Simulation summary

InBP<sub>2</sub> (R3m, #160), at 6 gigapascals
functional: PBE+D3
volume per atom: 17 A^3/atom